MACE-MPA-0 (machine-learned potential) predicts that rhombohedral Ga4AlN3P2 (R3m) has a C44 of 49.46 GPa. PET-OMat-S+D3(BJ) (machine-learned potential) predicts that trigonal ordered In0.5Ga0.5Se (P-3m1) has a C44 of 8.62 GPa and an isotropic Poisson ratio (VRH) of 0.277. DFT (PBE) predicts that trigonal ordered CdS0.5Te0.5 (P3m1) has a C44 of 11.60 GPa, an isotropic Poisson ratio (VRH) of 0.351, a longitudinal sound velocity vl (polycrystalline) of 3.400 km s⁻¹, an isotropic aggregate VS of 1.630 km s⁻¹ and a θD from the mean sound velocity of 173.9 K. MACE-MPA-0 (machine-learned potential) predicts that CrMoCN (P3m1) has a C44 of 148.9 GPa, an isotropic Poisson ratio (VRH) of 0.315, a longitudinal sound velocity vl (polycrystalline) of 8.330 km s⁻¹, an isotropic aggregate VS of 4.325 km s⁻¹ and a θD from the mean sound velocity of 686.8 K. DFT (PBEsol) gives trigonal In2GaAsSb2 (P3m1) (remark: doubtful) a C44 of 21.71 GPa, an isotropic Poisson ratio (VRH) of 0.316 and a Vickers hardness HV from an empirical formula of 3.105 GPa. MACE-MPA-0 (machine-learned potential) predicts that rhombohedral ordered AlP0.2As0.8 (R3m) has a C44 of 32.41 GPa, an isotropic Poisson ratio (VRH) of 0.315, a Vickers hardness HV from an empirical formula of 5.534 GPa, a longitudinal sound velocity vl (polycrystalline) of 6.331 km s⁻¹, an isotropic aggregate VS of 3.288 km s⁻¹ and a θD from the mean sound velocity of 386.3 K. MACE-MPA-0 (machine-learned potential) gives TaNbCo4 (P-3m1) a C44 of 55.46 GPa and an isotropic Poisson ratio (VRH) of 0.358. DFT-LDA predicts that hexagonal RbC8 (P6/mmm) has a C44 of 5.29 GPa. PET-OMAD-S (machine-learned potential) predicts that trigonal PtCuAl3 (P3m1) has a C44 of 58.77 GPa, an isotropic Poisson ratio (VRH) of 0.279, a longitudinal sound velocity vl (polycrystalline) of 5.251 km s⁻¹, an isotropic aggregate VS of 2.908 km s⁻¹ and a θD from the mean sound velocity of 388.4 K. PET-OMat-S (machine-learned potential) gives hexagonal Ag3As (P63cm) a C44 of 9.14 GPa. SevenNet-0 (machine-learned potential) gives trigonal FePtNi4 (P3m1) a C44 of 56.26 GPa. DFT (PBEsol) gives rhombohedral In4GaP3Sb2 (R3m) a C44 of 23.15 GPa, an isotropic Poisson ratio (VRH) of 0.307, a Vickers hardness HV from an empirical formula of 3.655 GPa, a longitudinal sound velocity vl (polycrystalline) of 4.101 km s⁻¹, an isotropic aggregate VS of 2.165 km s⁻¹ and a θD from the mean sound velocity of 237.8 K. MACE-MPA-0 (machine-learned potential) gives tetragonal IrPd (P4/mmm) a C44 of 143.6 GPa, an isotropic Poisson ratio (VRH) of 0.315, a longitudinal sound velocity vl (polycrystalline) of 4.915 km s⁻¹, an isotropic aggregate VS of 2.554 km s⁻¹ and a θD from the mean sound velocity of 347.4 K. GFN1-xTB (tight binding) gives rhombohedral HfPbSi4N8 (R3m) a C44 of 86.70 GPa, a Γ-point frequency of the computational cell's topmost phonon branch of 795.5 cm^-1 and a HfSi2N4–PbSi2N4 mixing energy (R3m endmembers as reference) of 62.02 meV per atom. MACE-MPA-0+D3(BJ) (machine-learned potential) predicts that ScAlIn2O6 (R3) has a C44 of 83.84 GPa, a Γ-point frequency of the computational cell's topmost phonon branch of 647.6 cm^-1, a ScAl3O6–ScIn3O6 mixing energy (R3 endmembers as reference) of 21.74 meV per atom, an isotropic Poisson ratio (VRH) of 0.297, a longitudinal sound velocity vl (polycrystalline) of 7.063 km s⁻¹ and an isotropic aggregate VS of 3.796 km s⁻¹. PET-OMat-S (machine-learned potential) predicts that IrCo2Ga3 (P4/mmm) has a C44 of 82.91 GPa, an isotropic Poisson ratio (VRH) of 0.331, a longitudinal sound velocity vl (polycrystalline) of 4.938 km s⁻¹, an isotropic aggregate VS of 2.483 km s⁻¹ and a θD from the mean sound velocity of 354.7 K.